According to r2SCAN+rVV10, Sb2Te(0001) [P-3m1] deposited on CeO2(111) [Fm-3m] has a shortest film–substrate distance of 3.09 Å and an interface dipole Δ of -0.0550 eV. According to r2SCAN+rVV10 with HSE06 band edges, a film of La3TaO7(110) [Cmcm] on AgScSe2(0001) [P-3m1] has a valence band offset ΔE_v (positive if lower in AgScSe2) of -1.69 eV and a conduction band offset ΔE_c (positive if lower in AgScSe2) of 1.88 eV. According to r2SCAN+rVV10, the Pd(001)–wurtzite-structured ZnO(10−10) interface (remark: this method failed a lab check: a work of adhesion's change between two substrates) has a work of separation W_sep of 1.92 J/m2, a W_ad (capped at 2γ_metal) of 1.92 J/m2 and a Young–Dupré contact angle of 94.9 degrees. At the r2SCAN+rVV10 level, I41/amd Sn(110) on I4/mcm W2B(211) shows a work of separation W_sep of 2.73 J/m2, a shortest film–substrate distance of 2.39 Å and a work function difference (Sn minus W2B) of -0.314 eV.